At the PBEsol ΔSCF on r²SCAN+rVV10 geometries level, a surface Ru atom (bonded to 9 Ru, and to C and Ga of the adsorbate; 0.1 Å above the adsorbate-free surface's top heavy atom; one of 3 alike) beside intact adsorbed GaEt3 on Ru(0001) (clean surface) (coverage 0.99 per nm²) (remark: its lab check passed, but had no case like this; at best metastable, as a reacted form is lower) shows an E$_B$(Ru 3d5/2) (E$_F$ = 0, calibrated to one experimental line) of 279.75 eV and a Ru 3d5/2 binding energy shift relative to the substrate peak of -0.24 eV.